Ge3C(11-20) in P-6m2, 5.4 Å film by DFT-PBEsol => surface energy 0.34 J/m2
W2Mo3(010) in Fmmm, 6.7 Å film by PET-OMat-S (machine-learned potential) => surface energy 2.98 J/m2
Zr (zirconium) in Fm-3m, (001)-oriented surface, 6.7 Å film by DFT-PBEsol => surface energy 1.59 J/m2; vs measured: Zr (α (hcp), P63/mmc): mean surface energy 1.9 J/m²
In (indium) in P6_3/mmc, (0001)-oriented surface, 5.4 Å film by DFT (LDA) => surface energy 0.48 J/m2; vs measured: In (I4/mmm): mean surface energy 0.63 J/m² (generally measured just below melting point)
B11 TiAg(110) in P4/nmm, 4.1 Å film by PET-OMat-S (machine-learned potential) => surface energy 1.43 J/m2
rutile ruthenium dioxide(001), 4.7 Å film by DFT-PBE => surface energy 1.95 J/m2
ullmannite-type PdSbS in P213, (001) surface, 9.4 Å film by r²SCAN+rVV10 (remark: doubtful: it includes the strain energy of another functional's geometry) => surface energy 0.72 J/m2
W2MoSi6 in C2/m, (100) surface, 15.7 Å film by DFT-PBE => surface energy 2.42 J/m2
Ga2PSb(11-20) in R-3m, 3.7 Å film by optB88-vdW (remark: doubtful: it includes the strain energy of another functional's geometry) => surface energy 0.49 J/m2
L12 TaIr3(111), 9.1 Å film by DFT (r2SCAN) (remark: doubtful: it includes the strain energy of another functional's geometry) => surface energy 2.87 J/m2
alpha-cristobalite SiO2 in P41212, (100) surface, 7.4 Å film by MACE-MPA-0 (machine-learned potential) => surface energy 0.52 J/m2; vs measured: SiO2 (amorphous): mean surface energy 0.26 J/m² (siloxane (Si-O-Si) surface)
Sn4As3 in R-3m, (10-11) surface, 3.6 Å film by PET-OMat-S (machine-learned potential) => surface energy 0.47 J/m2
CoNiCu(11-20) in P3m1, 3.7 Å film by EAM (force field) => surface energy 2.04 J/m2
cubic boron nitride(110), 7.7 Å film by revTPSS (remark: doubtful: it includes the strain energy of another functional's geometry) => surface energy 2.89 J/m2
TiGeO4(100) in Imm2, 3.7 Å film by DFT-PBEsol => surface energy 0.39 J/m2
InBPSb(11-20) in P3m1, 3.9 Å film by WC (remark: doubtful: it includes the strain energy of another functional's geometry) => surface energy 0.54 J/m2
In2AlP2Sb in Imm2, (010) surface, 4.3 Å film by DFT (r2SCAN) => surface energy 0.54 J/m2
In2GaAsP2(010) in Cc, 18.5 Å film by DFT (LDA) (remark: doubtful: it includes the strain energy of another functional's geometry) => surface energy 0.78 J/m2
cubic zirconium oxysulfide(001), 8.5 Å film by DFT-PBEsol => surface energy 1.49 J/m2
MoGeSi in I4mm, (110) surface, 11.4 Å film by WC (remark: doubtful: it includes the strain energy of another functional's geometry) => surface energy 2.14 J/m2
zinc-blende gallium arsenide(110), 10.1 Å film by Tersoff (force field) => surface energy 0.92 J/m2; vs measured: surface energy 0.86 J/m² (zinc-blende, (110) face)
Ge2N2O(010) in Cmc2_1, 5.8 Å film by DFT (LDA) (remark: doubtful: it includes the strain energy of another functional's geometry) => surface energy 1.79 J/m2
PbSiGe2(100) in Pmn2_1, 4.2 Å film by DFT (LDA) (remark: doubtful: it includes the strain energy of another functional's geometry) => surface energy 0.55 J/m2
In2GaSb3(11-20) in P3m1, 9.0 Å film by DFT-PBEsol => surface energy 0.44 J/m2